DFT results

DFT-HSE06 run on monoclinic HfO2, space group P21/c, with La on 3.12% and V on 3.12% of cation sites, 0 GPa, Hf30LaVO64 quasirandom supercell, single configuration finished: orientationally averaged static dielectric constant, clamped cell = 19.3, smallest principal component of the clamped static dielectric tensor = 15.4, intermediate principal static dielectric constant at constant strain = 19.7, highest principal static relative permittivity at constant strain = 22.7
DFT-HSE06 run on praseodymium-doped ZrO2, monoclinic P21/c polymorph, 12.5% cation-site substitution, 3.12% of O sites vacant as compensation, 0 GPa, Zr28Pr4O62 quasirandom supercell, single configuration finished: orientationally averaged static dielectric constant, clamped cell = 20.1, smallest principal component of the clamped static dielectric tensor = 17.4, intermediate principal static dielectric constant at constant strain = 20.6, highest principal static relative permittivity at constant strain = 22.3
DFT (LDA) run on t-phase HfO2 (P42/nmc) with 6.25% Lu (cation-site basis) and 1.56% compensating O vacancies (O-site basis), Hf30Lu2O63 SQS supercell, one configuration, matched to the polar phase's (111) plane at +2% biaxial strain, own lowest-energy orientation (remark: the same calculation in r2SCAN+rVV10 missed its lab check; the tetragonal cell is distorted, and is tetragonal only on average) finished: orientationally averaged static dielectric constant, clamped cell = 27.2, static permittivity normal to the film at fixed strain, with its fourfold axis at about 55° to the film's normal = 23.5, smallest principal component of the clamped static dielectric tensor = 19.8, intermediate principal static dielectric constant at constant strain = 27.9, highest principal static relative permittivity at constant strain = 33.8
r2SCAN+rVV10 run on tetragonal (P42/nmc) Hf0.5Zr0.5O2 co-doped with 3.12 at.% Ca and 6.25 at.% Ta (cation basis), 0 GPa, Zr15Hf14Ta2CaO64 quasirandom supercell, single configuration (remark: this method missed its lab check; the tetragonal cell is distorted, and is tetragonal only on average) finished: orientationally averaged static dielectric constant, clamped cell = 30.8, smallest principal component of the clamped static dielectric tensor = 23.0, intermediate principal static dielectric constant at constant strain = 33.9, highest principal static relative permittivity at constant strain = 35.3
r2SCAN+rVV10 run on P42/nmc Hf0.5Zr0.5O2 containing 6.25 cation% Al, 3.12 cation% Ti and compensating vacancies on 1.56% of O sites, 0 GPa, Zr15Hf14Al2TiO63 quasirandom supercell, single configuration (remark: this method missed its lab check; the tetragonal cell is distorted, and is tetragonal only on average) finished: orientationally averaged static dielectric constant, clamped cell = 30.2, smallest principal component of the clamped static dielectric tensor = 19.9, intermediate principal static dielectric constant at constant strain = 34.6, highest principal static relative permittivity at constant strain = 36.0